| Compound | Symmetry | Method | Mean distance from the Ba site to its 7 nearest neighbours [Å] |
|---|---|---|---|
| BaGe<sub>2</sub>O<sub>5</sub> | C2/c | HSE06 | 2.645 |